[DFT-PBEsol] Al2PAs (Pmn21), -2.4% uniaxial strain along [010]: static dielectric constant = 11.1
[MACE-MPA-0 (machine-learned potential)] Sn4STe3 (R3m): bulk modulus = 28 GPa
[DFT-HSE06] Hg3S2Se4Zn3 (P3m1): calculated band gap = 0.72 eV
[DFT-PBEsol] AuSn2Sr (Cmcm): volume = 26.9 Å³ per atom
[AM05+U] AlEu2Zn7 (P-4m2) (remark: doubtful): density of states within about 0.2 eV of the Fermi level = 0.563 states/eV per atom, spin polarisation near the Fermi level = 2.83 %
[PET-MAD-S 1.6+D3(BJ) (machine-learned potential)] KN2Nb (Fd-3m) (remark: without LO-TO splitting): highest zone-center phonon frequency = 1090 cm⁻¹
[DFT-PBEsol] Cs2HfF4Br2 (C2/m), +3% biaxial strain in the (001) plane: calculated band gap = 4.96 eV
[DFT (LDA)] ZnSnS (P21/m): density of states within about 0.2 eV of the Fermi level = 0.211 states/eV per atom
[PET-OMat-S (machine-learned potential)] MnFe8Pt3 (P2/m) (remark: not the ground state; without LO-TO splitting): highest zone-center phonon frequency = 259 cm⁻¹
[MACE-MPA-0 (machine-learned potential)] CrOs3 (Pmmn) (remark: without LO-TO splitting): highest zone-center phonon frequency = 226 cm⁻¹
[BEEF-vdW] Ti2Fe2Rh2GaAl (P-4m2): formation energy = -0.69 eV per atom
[DFT-PBEsol] Cs2H4Ni (I4/mmm): lattice constant a = 6.095 Å, lattice constant c = 8.295 Å, density = 3.541 g/cm³, mean distance to the nearest neighbour = 1.963 Å
[SCAN] BeO (P42/mnm), +3% equibiaxial strain in (100), other strain components zero: mean electron effective mass = 0.55 electron masses
[vdW-DF-cx] Mo3InO9 (P6mm), +3.6% uniaxial strain along [0001]: density of states within about 0.4 eV of the Fermi level = 0.323 states/eV per atom, spin polarisation near the Fermi level = 10.35 %, largest spin moment on one atom = 0.148 μB
[DFT-r2SCAN] W2VS5Te (P3m1): net magnetic moment = 0.10 μB per atom
[DFT-PBEsol] ε1-Cu3Ge (Pmmn), -1% uniaxial strain parallel to [100]: density of states within about 0.2 eV of the Fermi level = 0.276 states/eV per atom, energy relative to the unstrained cell = 0.633 meV/atom, uniaxial stress, positive in tension = -1.510 GPa
[DFT-PBEsol] Ag (Im-3m), +2.4% uniaxial strain parallel to [001]: density of states within about 0.2 eV of the Fermi level = 0.276 states/eV per atom, mean Fermi velocity = 13.80 10⁵ m/s, uniaxial stress, positive in tension = -1.563 GPa
[DFT-r2SCAN] BiPb2Se6Ti (R-3), -2% biaxial strain parallel to (0001): density of states within about 0.2 eV of the Fermi level = 0.464 states/eV per atom, energy relative to the unstrained cell = 3.292 meV/atom, mean in-plane stress, positive in tension = -0.921 GPa
[DFT-r2SCAN] D022 Al3V (I4/mmm), shear strain of +1.2% between the [100] and [001] directions: mean distance to the nearest neighbour = 2.644 Å, shortest distance from V to its first shell of neighbours = 2.646 Å, longest distance from V to its first shell of neighbours = 2.801 Å
[DFT-r2SCAN] CrFe4Rh (F-43m) (remark: doubtful): lowest optical phonon at the zone centre (negative if imaginary) = 134.2 cm⁻¹
[DFT-r2SCAN] Pb2Hg2S3Te (R3m): lattice constant a = 4.265 Å, lattice constant c = 49.55 Å, density = 6.633 g/cm³, mean distance to the nearest neighbour = 2.718 Å
[DFT-HSE06] C3Ti4 (R-3m): calculated band gap = 0.00 eV
[DFT-PBEsol] ZnTiF6 (P-31c): shear modulus (Hill average) = 30.08 GPa, Young's modulus (Hill average) = 67.40 GPa, elastic constant C11 = 53.75 GPa, elastic constant C12 = 5.41 GPa, elastic constant C13 = 17.14 GPa
[DFT-r2SCAN] PbPd6Bi (Amm2): formation energy = -0.28 eV per atom